Simulation summary

When Mg at the In position paired with Si at the In position in zincblende InP (charge 0, Cs symmetry, local vibrational mode: the 7th highest of 12 found about its light atoms, mostly of atoms other than the defect's Si and Mg, in a phonon gap) is calculated with DFT (r2SCAN) (remark: further local modes may be missing), the squared amplitude of the normalized mass-weighted eigenvector on a P atom 2.28 Å from the defect Si is 0.27, the squared amplitude of the normalized mass-weighted eigenvector on a P atom 2.31 Å from the defect Si is 0.15, the squared amplitude of the normalized mass-weighted eigenvector on a P atom 2.54 Å from the defect Mg is 0.10, the mode KE fraction on one P at 2.32 Å from defect Si (higher of 2 values) is 0.09, the mode KE fraction on one P at 2.51 Å from defect Mg (higher of 2 values) is 0.07 and the lower of the kinetic energy distribution (KED) fractions for the 2 phosphorus atoms 2.51 Å from the defect's magnesium is 0.07. We ran DFT (r2SCAN) on Fe at the Ga position paired with Be at an interstitial site in wurtzite GaN (charge +1, Cs symmetry, local vibrational mode: the 4th highest of 7, in a phonon gap) and found that its fraction of the mode's kinetic energy on an N atom 1.64 Å from the defect's Be (larger fraction of 2 such atoms) is 0.29, its proportion of the vibrational mode's kinetic energy carried by an N neighbour 1.64 Å away from the Be of the defect (lesser share of 2 such neighbours) is 0.26, its mode kinetic energy fraction on N at 1.79 Å from the defect's Be is 0.18, its KE(defect Be)/KE(mode) is 0.12, its squared amplitude of the normalized mass-weighted eigenvector on a Ga atom 2.27 Å from the defect Be is 0.03 and its squared amplitude of the normalized mass-weighted eigenvector on a Ga atom 2.28 Å from the defect Be is 0.02. When C at the S position paired with Mo at the W position in tungstenite (S2W) in P63/mmc (2H polytype, at the measured lattice, charge 0, Cs symmetry, local vibrational mode: the 2nd highest of 5) is calculated with DFT (r2SCAN), the KE(defect C)/KE(mode) is 0.93, the squared amplitude of the normalized mass-weighted eigenvector on a W atom 2.02 Å from the defect C is 0.03 and the tilt of the defect C atom's oscillation direction away from the c-axis is 35 °. When interstitial H in ZnTe in F-43m (charge -1, C2v symmetry, local vibrational mode: the 2nd highest of 4) is calculated with DFT (r2SCAN), the KE(defect H)/KE(mode) is 0.99 and the vibration angle of the defect's H atom from a ⟨100⟩ direction is 2 °. We ran DFT (r2SCAN) on a Ge monovacancy paired with H at an interstitial site in alpha-quartz GeO2 in P3121 (charge -1, C1 symmetry, local vibrational mode: the 4th highest of 5, in a phonon gap) and found that its KE(defect O)/KE(mode) is 0.62, its mode kinetic energy fraction on O at 1.47 Å from the defect's O is 0.20, its squared amplitude of the normalized mass-weighted eigenvector on a Ge atom 1.81 Å from the defect O is 0.10 and its tilt of the defect O atom's oscillation direction away from the c-axis is 60 °. We ran DFT (r2SCAN) on N at the P position paired with a P monovacancy in zincblende GaP in F-43m (charge +3, Cs symmetry, local vibrational mode: the 2nd highest of 3) and found that its KE(defect N)/KE(mode) is 0.90 and its vibration angle of the defect's N atom from a ⟨110⟩ direction is 0 °. When Mg at the Zn position paired with Si at the Zn position in B4 OZn (charge +2, Cs symmetry, local vibrational mode: the highest of 9 found about its light atoms) is calculated with DFT (r2SCAN) (remark: further local modes may be missing), the KE(defect Si)/KE(mode) is 0.46, the fraction of the mode's kinetic energy on an O atom 1.66 Å from the defect's Si (larger fraction of 2 such atoms) is 0.28, the proportion of the vibrational mode's kinetic energy carried by an O neighbour 1.66 Å away from the Si of the defect (lesser share of 2 such neighbours) is 0.24 and the tilt of the defect Si atom's oscillation direction away from the c-axis is 90 °. When a Ga antisite on the As site paired with Li at an interstitial site in zincblende AsGa (charge 0, Cs but nearly C3v symmetry, local vibrational mode: the 4th highest of 4, mostly of atoms other than the defect's Li) is calculated with DFT (r2SCAN) (remark: may lie within the host's longitudinal optical band), the fractional contribution to the mode kinetic energy from a Ga atom in the neighbourhood of the defect is 0.40, the squared amplitude of the normalized mass-weighted eigenvector on a Ga atom 2.49 Å from the defect Li is 0.36, the KE(defect Li)/KE(mode) is 0.05 and the mode kinetic energy fraction on As at 2.54 Å from the defect's Li is 0.04. When Al at the Y position paired with Hf at the Y position in C-type O3Y2 (charge -1, C1 symmetry, local vibrational mode: the 2nd highest of 2 found about its light atoms, mainly a stretch of O-Al) is calculated with DFT (r2SCAN), the mode kinetic energy fraction on O at 1.78 Å from the defect's Al is 0.59, the KE(defect Al)/KE(mode) is 0.19 and the mode kinetic energy fraction on O at 1.76 Å from the defect's Al is 0.07. We ran DFT (r2SCAN) on C at the O position paired with La at the Hf position in HfO4Zr in Pc (polar orthorhombic phase, Hf and Zr in alternate (001) planes, charge -1, at a 4-fold site of O, C1 symmetry, local vibrational mode: the only one, an asymmetric Zr-C-Hf stretch) and found that its KE(defect C)/KE(mode) is 0.85. When C at the Al position paired with Cl at the O position in α-Al2O3 in R-3c (charge +1, C1 symmetry, local vibrational mode: the 3rd highest of 3) is calculated with DFT (r2SCAN) (remark: may lie within the host's longitudinal optical band), the KE(defect C)/KE(mode) is 0.32, the mode kinetic energy fraction on O at 1.42 Å from the defect's C is 0.20, the mode kinetic energy fraction on O at 1.41 Å from the defect's C is 0.17, the mode kinetic energy fraction on O at 1.36 Å from the defect's C is 0.15 and the tilt of the defect C atom's oscillation direction away from the c-axis is 83 °. When Si at the Hf position paired with Ta at the Hf position in polar orthorhombic HfO2 in Pca21 (charge +1, C1 symmetry, local vibrational mode: the highest of 3) is calculated with DFT (r2SCAN) (remark: the structure may be metastable in r2SCAN), the mode kinetic energy fraction on O at 1.67 Å from the defect's Si is 0.39, the KE(defect Si)/KE(mode) is 0.25, the mode kinetic energy fraction on O at 1.65 Å from the defect's Si is 0.14 and the mode kinetic energy fraction on O at 1.70 Å from the defect's Si is 0.14.